DFT results

aqueous conversion of [Zr(C2O4)(H2O)6]²⁺ (dodecahedral, singlet, ligand bound by 2 carboxyl O) to [Zr(C2HO4)(OH)(H2O)4]²⁺ (pentagonal bipyramidal, singlet, ligand bound by 2 carboxyl O, protonated at carboxyl O), balanced by liquid water; ligand, in any protonation state: oxalate
functional: LC-ωPBE-D3(BJ)/SMD//B3LYP-D4 with no outer waters
remark: not checked against measurements
Gibbs energy change under standard-state conditions at 25 °C: 21.2 kJ mol⁻¹

hcp Ru(11-20) under a thin melt-quenched Ta layer, layer areal density 26 atoms/nm², average of 2 samples, 80 Å² in-plane cell
functional: DFT-r2SCAN
remark: a learned potential made the layer
mean length of the Ru–Ta bonds joining the added atoms to the substrate: 2.85 Å

H-covered Si(110) surface, apart from the reacting sites, reaction SiHCl3(g) → SiHCl2* + Cl* (dissociative adsorption) at two bonded surface atoms (bare Si and bare Si), slab model with a 1.25 nm² lateral cell
functional: r2SCAN+rVV10
R(Si-Si) in the transition-state geometry, new bond: 3.06 Å
TS distance between the Cl and Si atoms that become bonded: 2.41 Å
d(Si–Cl) at the TS (bond cleaved): 2.19 Å
lower bound on the magnitude of the imaginary frequency at the transition state: 98 cm⁻¹

P21/c Hf0.5Zr0.5O2 co-doped with 6.25% Y and 3.12% Ce on the cation sublattice, charge-compensated by vacancies on 1.56% of O sites, fully relaxed, single Zr15Hf14Y2CeO63 SQS
functional: r2SCAN+rVV10
monoclinic angle β: 99.2 degrees
volume/cation: 35.35 Å^3

MoO2Cl(OH) → MoO2Cl + OH (gas phase)
functional: ωB97M-V//ωB97X-D3(BJ)
remark: not checked against measurements
ΔE_diss(0 K): 4.50 eV

single gas-phase pair of neutral Y and In atoms, interaction energy as a fraction of the bare internuclear repulsion, lowest state identified
functional: scalar-relativistic r2SCAN
remark: not checked against measurements
ratio of the interatomic potential to the unscreened nuclear Coulomb repulsion at 0.3 Å: 0.122
ratio of the interatomic potential to the unscreened nuclear Coulomb repulsion at 0.35 Å: 0.0980
ratio of the interatomic potential to the unscreened nuclear Coulomb repulsion at 0.4 Å: 0.0778
ratio of the interatomic potential to the unscreened nuclear Coulomb repulsion at 0.45 Å: 0.0620
ratio of the interatomic potential to the unscreened nuclear Coulomb repulsion at 0.5 Å: 0.0504
ratio of the interatomic potential to the unscreened nuclear Coulomb repulsion at 0.6 Å: 0.0349

gas-phase dissociative electron attachment e⁻ + SiMe(NMe2)2 → Si(NMe2)2 + CH3⁻
functional: B2GP-PLYP-D3(BJ)//ωB97X-D3(BJ)
remark: not checked against measurements
thermochemical threshold E_th(0 K): 1.76 eV

gaseous SiH2FBr, name: bromofluorosilane
functional: ωB97X-D3(BJ)
Hirshfeld charge of the silicon atom: 0.41 e
per-atom H Hirshfeld charge: -0.06 e
Hirshfeld charge of the fluorine atom: -0.20 e
Hirshfeld charge of the bromine atom: -0.09 e